V4NbSi4 (space group I4/m) / PBEsol (remark: without LO-TO splitting) / top optical phonon 476 cm-1
orthorhombic Si7C (space group Amm2, no. 38) / HSE06 (remark: without LO-TO splitting) / top optical phonon 651 cm-1